Simulation summary

formula & system & method & remark & minimum Br-Ti distance between adsorbate Br and surface Ti [Å] & d(Si_ads–Si_surf), shortest [Å] & largest Br-Si bond length change upon adsorption [Å] \\
\hline
SiBr4 adsorbed on bare C54-TiSi2(001) & coverage 0.64 per nm², intact & r²SCAN+rVV10 & partly dissociated, with a bond stretched by over 18%; the thin slab distorts; the surface is metastable, as it has a lower form; at best metastable, as a reacted form is lower in r2SCAN+rVV10 & 2.54 & 2.57 & 0.485 \\